When Pb$_{6}$TeSe$_{2}$S$_{3}$ (C2/m) is calculated with LDA (remark: doubtful: it includes the strain energy of another functional's geometry), the energy of mixing from Pb2TeS and Pb2SeS in the R-3m structure is 7.279 meV/atom.